With r2SCAN, we obtain for ScMgRuSb (space group F-43m) a ρ_calc of 6.57 g cm⁻³, a cohesive energy of 3.90 eV/atom and a N(E_F) of 0.635 per eV per atom.

With HSE06, we obtain for RbPd2Te3 (space group R-3m) a calculated minimum direct band gap of 0.57 eV.

With r2SCAN+rVV10, we obtain for BaAu2SnS4 (space group I222) a phonon thermal conductivity κ_ph in the direction where it is highest, from the Boltzmann equation with r2SCAN at room temperature of 1.69 W/m-K.

With r2SCAN, we obtain for monoclinic Ti8C2N (space group C2/m, No. 12) an atomic volume of 14 Å^3/atom.

With Boltzmann equation in PET-MAD, on a structure that the potential relaxed and DFT didn't, we obtain for Cu2BeTiSe4 (space group P-42m) (temperature: 300) a mean lattice thermal conductivity κ_L at room temperature (BTE, machine learning potential) of 5.77 W/m-K, a κ_ph at room temperature along the most thermally conductive direction, from the BTE using a machine learning potential (MLP) of 6.81 W/m-K, a κ_L along the lowest-κ direction at room temperature (MLIP, BTE) of 5.25 W/m-K, a ratio of κ_L along the most conductive direction to that along the least conductive at room temperature (Boltzmann transport, ML interatomic potential) of 1.30, an average isotopically pure lattice thermal conductivity at room temperature (BTE, machine-learning potential) of 5.91 W/m-K and a mean relative phonon linewidth at room temperature (BTE, machine-learning potential) of 1.45 %.

Calculations on trigonal ordered Na0.25Li1.75ZnSeS (space group P3m1, No. 156) with r2SCAN yield a ρ_calc of 3.52 g cm⁻³, a formation energy with respect to competing phases of 21 meV atom⁻¹ and a cohesive energy of 3.21 eV/atom.

Calculations on cubic Ta3Al2C (space group P4_132, No. 213) with r2SCAN yield a ρ_calc of 11.50 g cm⁻³, a formation energy with respect to competing phases of -3 meV atom⁻¹, a cohesive energy of 6.97 eV/atom and a N(E_F) of 0.28 per eV per atom.

With r2SCAN+U, we obtain for monoclinic LiCuO2 (space group C2/m, No. 12) (temperature: 300) a c-axis lattice thermal conductivity at room temperature from the Boltzmann transport equation with r2SCAN+U of 6.15 W/m-K.

With HSE06+D3, we obtain for orthorhombic KZnGaAs2 (space group Pnma, No. 62) an enthalpy of formation of -0.5 eV/atom.

Calculations on monoclinic OsW2Te4 (space group C2/m, No. 12) with HSE06 yield a calculated bandgap energy of 0.0 eV.

With an independent-particle absorption spectrum (r2SCAN+rVV10, shifted to HSE06's gap), we obtain for orthorhombic Cs6Cd6Te11 (space group Pmc2_1, No. 26) (gap: HSE06, wavelength: 589, thickness: 500) a calculated absorption onset relative to the band gap of 0.43 eV, a real refractive index (589 nm) of 2.87 and an optical anisotropy Δn (589 nm) of 0.844.

With r2SCAN, from the elastic constants, we obtain for monoclinic AgGa2Si2As5 (space group C2, No. 5) a polycrystalline P-wave velocity V_P of 5.06 km s⁻¹, a v_t (polycrystal) of 2.87 km s⁻¹ and a θ_D from the elastic constants C_ij of 335 K.

Calculations on the (02-21) facet of rhombohedral Ca3La3In2 (space group R-3m, No. 166) with r2SCAN yield an E_surf of 0.8 J m⁻².

With r2SCAN+rVV10, we obtain for tetragonal Pb4MgTeSe4 (space group I4/m, No. 87) an enthalpy of formation of -0.7 eV/atom.

With r2SCAN, we obtain for NaSn3OsF3 (space group R3m) an enthalpy of formation of -1.6 eV/atom.

With HSE06, we obtain for orthorhombic AgNiCoO4 (space group Pbcm, No. 57) a calculated bandgap energy of 1.9 eV.

With HSE06 with independent particles, we obtain for rhombohedral CrH3 (space group R-3c, No. 167) (wavelength: 193) an optical absorption coefficient at 193 nm (HSE06 bands) of 89.75 per μm, a HSE06 high-frequency dielectric constant in the independent-particle approximation of 5.30 and a V_d (HSE06 bands) of 11.0.

Calculations on Na2PtO2 (space group Immm) (temperature: 300) with Boltzmann equation in PET-MAD, on a structure that the potential relaxed and DFT didn't yield a mean lattice thermal conductivity κ_L at room temperature (BTE, machine learning potential) of 17.64 W/m-K, a κ_ph at room temperature along the most thermally conductive direction, from the BTE using a machine learning potential (MLP) of 38.09 W/m-K, a κ_L along the lowest-κ direction at room temperature (MLIP, BTE) of 5.63 W/m-K, a ratio of κ_L along the most conductive direction to that along the least conductive at room temperature (Boltzmann transport, ML interatomic potential) of 6.77, an average isotopically pure lattice thermal conductivity at room temperature (BTE, machine-learning potential) of 17.72 W/m-K and a mean relative phonon linewidth at room temperature (BTE, machine-learning potential) of 1.48 %.

With r2SCAN, we obtain for the (2 1 0) facet of cubic PdSbAs (space group P2_13, No. 198) a work function φ of 4.5 eV.

Calculations on CuTa3O8 (space group P-62m) with r2SCAN yield a K_0 of 274 GPa.

With r2SCAN's bands fitted to HSE06's (with spin-orbit coupling), we obtain for tetragonal ordered Mg0.25Hg0.5Cd0.25Te (space group I-42m, No. 121) a SOC-included HSE06 gap of the input bands of 0.85 eV.

With Boltzmann equation in r2SCAN+U, we obtain for triclinic Sr16Cu8O23 (space group P-1, No. 2) a mean relative phonon linewidth at room temperature (r2SCAN+U) of 2.3 %.

Calculations on rhombohedral B2AsP (space group R3m, No. 160) (carriers: holes, per-atom: 0.1) with r2SCAN yield a superconducting critical temperature T_c at a hole concentration of 0.1 per atom in r2SCAN of 1.9 K, a superconducting T_c from an anisotropic r2SCAN calculation at a hole concentration of 0.1 per atom of 1.9 K, a λ (r2SCAN, 0.1 holes/atom) of 0.40 and an Allen–Dynes log-average phonon frequency (0.1 holes/atom, r2SCAN) of 50.2 meV.

With HSE06, we obtain for chalcopyrite ZnGeN2 a magnetic moment of 0.0 μ_B/atom.

Calculations on tetragonal ordered In0.5Ga0.5 (space group P4/mmm, No. 123) with PBEsol yield an enthalpy of formation of 0.0 eV/atom.

With r2SCAN, we obtain for the (10-12) facet of hexagonal Ta2V3Si (space group P6_3/mmc, No. 194) an E_surf of 2.9 J m⁻².

With Boltzmann equation in PET-MAD, on a structure that the potential relaxed and DFT didn't, we obtain for tetragonal Be3PdTe2Se2 (space group P4_2/mmc, No. 131) (temperature: 300) a proportion of lattice thermal conductivity due to interband phonon tunnelling at room temperature (Boltzmann transport, machine-learned interatomic potential) of 0.93 %, a four-phonon scattering fraction for heat-carrying phonons at room temperature (BTE, MLIP) of 7.6 %, a phonon mean free path at 50% cumulative lattice thermal conductivity at room temperature (BTE, machine-learning potential) of 50.6 nm, an a-axis lattice thermal conductivity at room temperature (BTE, machine-learned potential) of 19.04 W/m-K, a lattice contribution to the thermal conductivity along b at room temperature (Boltzmann transport, ML interatomic potential) of 19.04 W/m-K and a lattice contribution to the c-axis thermal conductivity at room temperature from Boltzmann transport theory with a machine learning potential (MLP) of 5.08 W/m-K.

With r2SCAN with the gap of HSE06, with independent particles, we obtain for monoclinic Mg2TaN3 (space group C2/m, No. 12) a film extinction coefficient at 193 nm of 1.00 and a n_film(193 nm) of 1.97.

Calculations on Ti4Ge2N7 (space group R-3m) with r2SCAN+rVV10 yield a ρ_calc of 5.35 g cm⁻³, a formation energy with respect to competing phases of 44 meV atom⁻¹, a cohesive energy of 6.03 eV/atom and a N(E_F) of 0.25 per eV per atom.

Calculations on tetragonal ZnPt2O3 (space group I-4m2, No. 119) with r2SCAN yield a direction-averaged CLTE at room temperature (full QHA with r2SCAN) of 3.8 ×10⁻⁶ K⁻¹, a percentage of the positive CTE contribution offset by negative-Grüneisen modes at room temperature (r2SCAN) of 19 % and a ratio of lattice thermal conductivity to coefficient of linear thermal expansion at room temperature (r2SCAN) of 9.56 MW/m.

With HSE06, we obtain for monoclinic CaSnTe2 (space group C2/m, No. 12) a calculated bandgap energy of 1.3 eV.

With r2SCAN, we obtain for tetragonal Pb5MnTi4O15 (space group P4, No. 75) a ρ_calc of 7.91 g cm⁻³ and a cohesive energy of 5.51 eV/atom.